{"compound": "Cu/W(110) (single adatom, 1.5% biaxial compression)", "method": "PBEsol", "remark": "not checked against measurements", "hopping diffusion barrier in the easiest direction [eV]": 0.316}
{"compound": "gas-phase reaction WCl5 + HI → WCl4I + HCl", "method": "PW6B95-D3(BJ)//ωB97X-D3(BJ)", "remark": "the same calculation in ωB97M-V missed its lab check on activation energies; strong spin-orbit coupling is left out", "activation enthalpy at 298 K (from separated reactants, doublet path) [kJ/mol]": 8.8}
{"compound": "gaseous SiCl(NMe2)2", "system": "name: chlorobis(dimethylamido)silicon", "method": "binary-encounter-Bethe (BEB) theory on Hartree-Fock orbitals with an ωB97M-V threshold", "remark": "not checked against measurements", "total electron-impact ionization cross section at 50 eV [Å²]": 19.9, "total electron-impact ionization cross section at 70 eV [Å²]": 21.2, "total electron-impact ionization cross section at 100 eV [Å²]": 20.6, "total electron-impact ionization cross section at 200 eV [Å²]": 16.2, "total electron-impact ionization cross section at 500 eV [Å²]": 9.47, "total electron-impact ionization cross section at 1000 eV [Å²]": 5.72}
{"compound": "the gas-phase reaction Ta(NtBu)H(NEt2)2 → Ta(NtBu)(NEt2) + HNEt2", "method": "PBE0-D3(BJ)", "remark": "not checked against measurements; the saddle lies below the separated products", "activation enthalpy at 298 K (one step) [kJ/mol]": 238.8, "activation entropy at 298 K and 1 bar (one step) [J/(mol K)]": -1}
{"compound": "slab of Si(001) with an otherwise unterminated 2×1 surface", "system": "band of the Si-Cl stretch of Cl bonded to Si (mixed with the motion of the slab's own bonds; one mode per cell) at the reacting site before the step Cl* + H* → HCl(g) (at neighbouring atoms of two dimers in one row (Si-Cl and Ge-H)), 2.4 nm² cell", "method": "rev-vdW-DF2", "mean length of the stretching bonds [Å]": 2.099}
{"compound": "PhSH adsorbed on bare Cu2O(111)", "system": "coverage 0.81 per nm², intact", "method": "r²SCAN+rVV10", "remark": "not checked against measurements", "adsorption energy (negative if bound) [eV]": -1.80}
{"compound": "aqueous conversion of [Ni(C3H2O4)(OH)(H2O)3]⁻ (octahedral, triplet, ligand bound by 2 carboxyl O) to [Ni(C3H2O4)(OH)(H2O)2]⁻ (square pyramidal, triplet, ligand bound by 2 carboxyl O)", "system": "balanced by liquid water; ligand, in any protonation state: malonate", "method": "LC-ωPBE-D3(BJ)/SMD//B3LYP-D4 with no outer waters", "remark": "not checked against measurements", "standard Gibbs energy change at 25 °C [kJ/mol]": 1.2}
{"compound": "hydroxylated α-cristobalite SiO2(101) with 4.9 single silanols per nm²", "system": "reaction O-H* + SiMe3(OMe) + H2O → O-SiMe3* + MeOH + H2O (first ligand exchange), 1.63 nm² cell", "method": "r²SCAN+rVV10", "length of the new Si-O bond in the product [Å]": 1.67}
{"compound": "gas-phase reaction NbBr → Nb + Br", "method": "a collision-limit estimate on CCSD(T)//PBE0-D3(BJ)", "remark": "not checked against measurements; spin-orbit coupling is treated only roughly", "log10 of an upper bound on the high-pressure rate constant in s⁻¹ (200 °C)": -26.8, "log10 of an upper bound on the high-pressure rate constant in s⁻¹ (300 °C)": -19.6, "log10 of an upper bound on the high-pressure rate constant in s⁻¹ (400 °C)": -14.5}
{"compound": "restructured surface of fluorine-containing amorphous Al2O3 following uptake of 7.2 HF per nm²", "system": "removal of one surface atom as AlF3(g), 1.11 nm² cell", "method": "rev-vdW-DF2//r²SCAN+rVV10", "remark": "not checked against measurements; a rebuilt layer, which a real surface needn't reach; an upper bound; one patch of a glass that a learned potential made", "removal energy (at the easiest site found, with any ligands taken from the surface) [eV]": 3.32}
{"compound": "elementary step Ir(cyclo[C(CH2)CHCHCHCH])(COD)* → Ir(COD)* + cyclo[C(CH2)CHCHCHCH]* over Ir(211)", "system": "cod: 1,5-cyclooctadiene", "method": "rev-vdW-DF2", "remark": "this method puts whole depositions too far uphill", "reaction energy (each species adsorbed separately) [eV]": -1.09}
{"compound": "polar Pca2₁ HfO2 with cation-site fractions of 3.12% Lu and 3.12% Nb", "system": "stress-free, one quasi-random Hf30LuNbO64 cell, single domain, axis 1 the long one and 3 along the polarization as counted from fluorite", "method": "r²SCAN+rVV10", "remark": "not checked against measurements", "elastic constant C44 [GPa]": 97, "elastic constant C55 [GPa]": 98, "elastic constant C66 [GPa]": 140}